| Crystal | Space group | Method | L* (CIELAB colour) | a* | Color parameter b* | C* |
|---|---|---|---|---|---|---|
| ThB$_{6}$ | #221 | r2SCAN | 61 | 13 | 0.00 | 13 |
| ZnRh$_{4}$Ti$_{5}$ | #123 | r2SCAN | 71 | 6 | -1 | 6 |
| Ta$_{2}$S$_{8}$At | #97 | r2SCAN+rVV10 | 65 | -4 | -4 | 6 |
| PtZr$_{6}$O | #2 | r2SCAN | 79 | 0.00 | 2 | 2 |